PBEsol on r²SCAN geometries predicts that the recoil ejection of Hf from the surface of Br-modified a-HfO2 (O → 2 Br, 2.5 per nm²), initially bare (Hf kicked along the outward surface normal, bonded by 3 Hf-O and 4 Hf-Br bonds, 1.62 Å beneath the topmost atom, 1.19 nm² supercell, T = 0 K) (remark: not checked against measurements; a learned potential made the glass) has a neutral Hf removal energy at frozen geometry of 21.36 eV.